Calculated properties

formula & space group & system & method & remark & result \\
\hline
Cr4 Mo1 Zn1 & F-43m & - & DFT-LDA & - & volume per atom 12 Å³/atom \\
Ge4 Hf3 Pd4 Zr1 & Cm & +1% uniaxial strain along [100], other dimensions held & GGA-PBEsol & - & computed bandgap 0.0 eV \\
Au1 Cu1 Ni2 Se8 & C2/m & - & DFT-LDA & doubtful: it includes the strain energy of another functional's geometry & formation energy from the elements -0.2 eV per atom \\
Fe7 Ni1 & Cmmm & +3.6% biaxial strain in the (001) plane & r²SCAN & - & computed bandgap 0.0 eV \\
fcc Cu & - & -1.5% uniaxial strain along [001] & GGA-PBEsol & - & near-Fermi-level density of states (DOS, window half-width ≈ 0.2 eV) 0.298 states/eV per atom; mean Fermi speed 10.92 10⁵ m/s; energy difference ΔE with respect to the unstrained lattice 0.736 meV per atom; uniaxial tensile stress (negative in compression) -1.294 GPa \\
LiNO3 & R-3c & +1% uniaxial strain along [1-100] & GGA-PBEsol & - & electron band mass 3.83 m0 \\
BaCr3O4 & Cmmm & - & GGA-PBEsol & not the ground state & volume per atom 15 Å³/atom \\
In4AlP3Sb2 & I-4m2 & - & r²SCAN & - & volume per atom 28 Å³/atom \\
EuCa6 & R-3 & +2.4% biaxial strain in the (0001) plane, other dimensions held & GGA-PBEsol & - & net spin moment 1.1 μ_B/atom \\
Cs1 Ge2 H6 K1 & Pm & - & HSE & - & mean bond length between the Cs site and its 9 nearest neighbours 3.137 angstrom \\
Au4 Ni3 & I4/mmm & +2.4% uniaxial strain along [100] & EAM (force field) & - & volume per atom 14 Å³/atom \\
Hf1 Mn1 Se4 & C2/m & - & optPBE-vdW & - & formation energy from the elements -0.9 eV per atom \\
spinel Ni₃Se₄ & - & +0.5% biaxial strain in the (001) plane & GGA-PBEsol & - & near-Fermi-level density of states (DOS, window half-width ≈ 0.4 eV) 0.632 states/eV per atom; energy difference ΔE with respect to the unstrained lattice 0.437 meV per atom; average in-plane stress (tensile positive) 0.781 GPa \\
Li9 N1 O3 & Pm-3m & - & HSE06+BSE & - & median ħω of optical transitions 6.766 eV \\
C₂₆H₁₈N₄Ni & Cmc2₁ & at 3 GPa & r²SCAN & - & computed bandgap 1.3 eV \\
Mg1 Ni1 O2 & Pmmm & - & HSE & - & largest local spin magnetic moment μ_spin 1.637 Bohr magnetons \\